DFT results

Compound	Space group	System	Functional	Remark	Calculated minimum direct band gap [eV]	experiment
ZnO	F-43m	-	r2SCAN+D3(BJ)	-	1.127	band gap 3.27 eV (zinc blende)
PbBi$_2$Te$_4$	R3m	two-dimensional crystal, thickness 1 layer	HSE06	doubtful: the step to a band edge, which was taken from another method's bands, may not hold here	0.387	-
SnBiSbTe$_4$	R3m	-	HSEsol	-	0.435	-
BaAg$_2$S$_2$	P$\bar{3}$m1	(11$\bar{2}$0) surface, 8.8 Å slab	HSE06@PBE	-	2.070	-
OsSbSe	P2$_1$/c	-	r2SCAN	-	1.452	-
chalcopyrite copper gallium diselenide	-	(1 1 0) surface, 9.9 Å slab	PBE	-	1.044	bulk CuGaSe2 (chalcopyrite, I-42d): band gap 1.68 eV
2H-SnS2	P-3m1	sheet, 4 layers	PBE0@PBE	-	3.181	bulk SnS2 (CdI2 type (C6), P-3m1): smallest direct gap 2.88 eV (direct transition, optical absorption)
bismuth telluride	R$\bar{3}$m	two-dimensional crystal, 2L	HSE06@PBE	-	0.861	bulk Bi2Te3 (R-3m): smallest direct gap 0.18 eV
ordered In$_{0.5}$Ga$_{0.5}$Se	P$\bar{3}$m1	two-dimensional crystal, 2L	HSE06	-	1.990	-
gamma-lithium aluminum oxide	-	(0 0 1) surface, 11.0 Å slab	PBE0@PBE	-	6.319	-
PdPtSe$_2$S$_2$	P$\bar{1}$	-	HSE06@PBE	-	1.474	-
ScInO$_3$	R$\bar{3}$	(0001) surface, 9.6 Å slab	HSEsol	-	4.425	-